Computed values

Ga on Si's site next to a vacancy of C in 4H-SiC (space group P63mc) (on the hexagonal site of Si and the quasi-cubic site of C, net spin 1 μB at charge 0 and 0 μB at charge -1, in a metastable form at charge 0) was studied in DD-r2SCAN, where its generalised configuration coordinate offset ΔQ between the 0 and -1 charge states equals 2.18 amu^½ Å and its largest shift in atomic position between the relaxed 0 and -1 charge states equals 0.17 Å. Within HISS, interstitial Be in diamond cubic Si (space group Fd-3m) (net spin 1 μB at charge +1 and 0 μB at charge 0, in a metastable form at charge 0) is found to have a generalised configuration coordinate offset ΔQ between the +1 and 0 charge states of 0.77 amu^½ Å and a largest shift in atomic position between the relaxed +1 and 0 charge states of 0.04 Å. Within hybrid DFT (HSE06), a Ge_N center in beta-Si₃N₄ (space group P6₃/m) (on the N site with 3 Si neighbours at a mean 1.73 Å, net spin 0 μB at charge +1 and 1 μB at charge 0) (remark: one charge is never the lowest (negative U)) is found to have a generalised configuration coordinate offset ΔQ between the +1 and 0 charge states of 3.81 amu^½ Å and a largest shift in atomic position between the relaxed +1 and 0 charge states of 0.40 Å. The Sn_Hf-V_O associate in baddeleyite-type HfO₂ (on the O site with 3 Hf neighbours at a mean 2.08 Å, net spin 1 μB at charge +1 and 0 μB at charge 0) was studied in HISS (remark: one charge is never the lowest (negative U)), where its generalised configuration coordinate offset ΔQ between the +1 and 0 charge states equals 4.68 amu^½ Å and its largest shift in atomic position between the relaxed +1 and 0 charge states equals 0.37 Å. Tc on Ga's site in wurtzite GaN (space group P63mc) (net spin 2 μB at charge +2 and 1 μB at charge +1) was studied in hybrid DFT (HSE06), where its generalised configuration coordinate offset ΔQ between the +2 and +1 charge states equals 1.38 amu^½ Å and its largest shift in atomic position between the relaxed +2 and +1 charge states equals 0.08 Å. Within hybrid DFT (HSE06), an Y_Si center in quartz (SiO₂) (space group P3₂21) (net spin 2 μB at charge +1 and 1 μB at charge 0) (remark: it has rearranged away from the named sites; the same atoms are lower as another defect) is found to have a generalised configuration coordinate offset ΔQ between the +1 and 0 charge states of 6.46 amu^½ Å and a largest shift in atomic position between the relaxed +1 and 0 charge states of 0.51 Å. Within HISS, a Co_Ga center in indium gallium zinc oxide (InGaZnO₄) (space group P2/m) (with its cations ordered, net spin 3 μB at charge +1 and 4 μB at charge 0) (remark: the spin is unsure) is found to have a generalised configuration coordinate offset ΔQ between the +1 and 0 charge states of 1.95 amu^½ Å and a largest shift in atomic position between the relaxed +1 and 0 charge states of 0.19 Å. Within DD-r2SCAN, a C_O center in β-Ga₂O₃ (space group C2/m) (on the O site with 3 Ga neighbours at a mean 1.87 Å, net spin 1 μB at charge +5 and 0 μB at charge +4) (remark: it has rearranged away from the named sites; the same atoms are lower as another defect; an unsure charge correction) is found to have a generalised configuration coordinate offset ΔQ between the +5 and +4 charge states of 10.40 amu^½ Å and a largest shift in atomic position between the relaxed +5 and +4 charge states of 1.10 Å.